First-principles data

With r²SCAN+rVV10, we obtain for the band of the twist of CH2 bonded to C and Si (mixed with the rock of CH3 bonded to C; the higher in wavenumber of 2 such; one mode per cell) at the reacting site after the step O-H* + Si(nPr)(OMe)3 → O-Si(nPr)(OMe)2* + MeOH on hydroxylated (101) face of α-cristobalite SiO2 with 4.9 OH nm⁻² present as single silanols (1.6 nm² cell) (remark: not checked against measurements; the product may have lower forms) a per-cell infrared absorption intensity for light polarized normal to the surface of 0.1 km/mol.
Calculations on a surface Zn atom (bonded to 4 O, and to O of the adsorbate; 1.2 Å below the adsorbate-free surface's top heavy atom; one of 2 alike) beside intact adsorbed hexafluoroacetylacetone (enol) on hydroxylated w-ZnO(0001) with a bridging OH coverage of 5.6 nm⁻² (coverage 0.92 per nm²) with r²SCAN+rVV10 (remark: the slab has an unscreened polarization field; a bond of the surface opens) yield a shortest Zn–O bond of 2.02 Å, a longest Zn-O bond distance of 2.15 Å and a r(Zn_surf–O_ads) of 2.23 Å.
Calculations on one impact of a neutral 25 eV Ne atom on dimerized Si(100) (2×1) with a single Br chemisorbed on every dimer atom (incident along the normal, on a line that passes 0.93 Å from Br 2.1 Å above the top and 0.70 Å from Si at the top, slab at 0 K, depths below the host's highest atom, negative above it) with r²SCAN molecular dynamics (remark: one trajectory, not a mean) yield a shortest projectile–atom distance in the 0.8 fs snapshot of 3.40 Å, a shortest projectile–atom distance in the 5 fs snapshot of 2.78 Å, a shortest projectile–atom distance in the 9.3 fs snapshot of 2.18 Å, a shortest projectile–atom distance in the 13.7 fs snapshot of 1.65 Å, a shortest projectile–atom distance in the 16.9 fs snapshot of 1.46 Å and a shortest projectile–atom distance in the 19.5 fs snapshot of 1.51 Å.
With HSE06 ΔSCF on r²SCAN+rVV10 geometries, we obtain for a C atom (in C5O5W; bonded to O and W; C-O 1.14 Å, C-W 2.07 Å; one of 4 alike) of the adsorbed product of the step W(CO)6 → W(CO)5* + CO on hydroxylated monoclinic HfO2(-111), with 2.3 terminal OH and 2.3 bridging OH per nm² (coverage 0.76 per nm²) (remark: its lab check passed, but had no case like this; the product may have lower forms) a C 1s BE (vs. E_vac of the adsorbate-free surface, one-point calibration to experiment) of 292.53 eV.
With r²SCAN+rVV10//rev-vdW-DF2, we obtain for CH2* → CH* + H* on D0₂₃-ZrAl3(110), Al-terminated (remark: the same calculation in rev-vdW-DF2 missed its lab check) a forward barrier E_a,fwd, referenced to the adsorbed reactant of 1.28 eV.
Calculations on a C atom (bonded to H and 2 C, and to 3 Mo of the surface) of intact adsorbed RuCp2 on bare Mo(110) (coverage 0.89 per nm²) with RPBE ΔSCF on r²SCAN+rVV10 geometries (remark: not checked against measurements; partly dissociated, with a bond stretched by over 18%) yield a work-function-corrected C 1s BE shift (adsorbate-free surface Φ added) relative to C bonded to H, 2 C and Ru in gas-phase Ru(C5H5)2 of -1.15 eV.
With HISS, we obtain for O-site vacancy in amorphous quaternary In–Ga–Zn–O, In:Ga:Zn = 2:1:1 (171-atom sample no. 4) (remark: a learned potential made the glass; not checked against measurements; corrected for the glass's own relaxation) an energy of the conduction band minimum relative to the (+2/0) transition level, between each charge state's most favourable site of -0.06 eV.
Calculations on the reaction AsH* → As* + H* (decomposition of an adsorbed fragment; the group's H moves to a surface Ge atom that is three or more bonds from its site) bridging neighbouring atoms of two dimers in one row (Ge and Ge) on Ge(001) 2×1 surface without co-adsorbates (2.56 nm² cell) with rev-vdW-DF2//r²SCAN+rVV10 (remark: r2SCAN+rVV10 missed its lab check on barriers; a spin crossing wasn't calculated; its electronic state is in doubt; other bonds change too; the surface rearranged as it relaxed) yield an activation energy E_a of 1.07 eV and a reverse activation energy of 1.33 eV.
With HSE06-D3(BJ)//r²SCAN+rVV10, we obtain for the reaction Zn(C2H5)2(g) → ZnC2H5* + C2H5* (dissociative adsorption; ZnC2H5 goes to the As atom and C2H5 to the Ga atom) at two bonded surface atoms (bare Ga and bare As) on adsorbate-free GaAs(110) (1.35 nm² cell) (remark: not checked against measurements) a pre-reaction adsorption energy, negative when bound of -1.14 eV and a ΔE_rxn from the separated reactants to the product of -1.81 eV.
Calculations on WC in P-6m2 (WC-type structure, in shear on (10-10) along [0001], other stresses relaxed) with DFT-r2SCAN (remark: this method missed its lab check) yield a theoretical strength in shear τ_th (first local maximum of the Cauchy stress) of 34.3 GPa and a ratio of ideal shear strength to shear modulus of 0.108.
With LAK on r²SCAN geometries, we obtain for an In atom (bonded to 5 O; 3.74 Å from the defect) at an O vacancy with one H 4.0 Å away (charge -1; as H on metal; the missing O was bonded to 2 In and 2 Zn; the metals nearest to the vacant site are Ga at 1.6 Å, In at 1.6 Å, Zn at 2.1 Å, Ga at 3.2 Å and Zn at 3.4 Å) in amorphous indium gallium zinc oxide with an atomic ratio of In:Ga:Zn = 3:1:1 (remark: such values missed their lab check, which had only other elements; a learned potential made the glass; it may ionize in a larger cell; metals trap two of the electrons, and in HSE06 such forms are almost never as stable as charge +1) a nuclear quadrupole interaction constant C_Q(¹¹⁵In) of 312 MHz.
Calculations on an O atom (bonded to 3 In at 2.07 to 2.12 Å) in amorphous indium gallium zinc oxide with an atomic ratio of In:Ga:Zn = 2:1:2 (defect-free, quenched sample 6) with LAK on r²SCAN geometries (remark: such values missed their lab check; a learned potential made the glass) yield a nuclear quadrupole coupling constant C_Q of ¹⁷O of 4.61 MHz.